According to DFT (r2SCAN), In2SiO5 in Pnma (on the lattice of Y2SiO5) (remark: doubtful) has a hole eff. mass (directional harmonic avg.) of 4.001 m₀. At the hybrid DFT (HSE06) level, lanthanum yttrium oxide in Pm-3m shows an onset energy of strong light absorption (abs. coeff. 10/μm) of 4.900 eV, an optical reflectivity at a wavelength of 589 nm of 13.07 %, an optical constant n at 589 nm of 2.133, a k (589 nm) of 0.000, an optical constant n at 193 nm of 2.417 and a k (193 nm) of 1.425. At the PET-OMat-S (machine-learned potential) level, CaTiN<sub>2</sub> in Pmmn shows a K<sub>0</sub> of 121 GPa. At the rVV10 level, Bi2AlSbTe6 in Pm shows a volume per atom of 34 Å³ per atom. According to PBEsol+DMFT, PbSrCrSnO<sub>6</sub> in F-43m (on the lattice of BaSrCrSnO6) has a largest screened d-shell local moment in the paramagnetic phase of 1.990 Bohr magnetons and a largest equal-time local magnetic moment of any d shell of 2.321 Bohr magnetons. At the PET-OMat-S (machine-learned potential) level, URuGa<sub>5</sub> in P4/mmm (remark: not the ground state) shows a volume per atom of 18 Å³ per atom. At the PBEsol+DMFT level, CrRu<sub>6</sub>Sn in P4/mmm shows a theoretical energy gap of 0.0 eV. At the hybrid DFT (HSE06) level, Sc<sub>4</sub>AgNi<sub>2</sub>Li in R-3m shows a volume per atom of 18 Å³ per atom.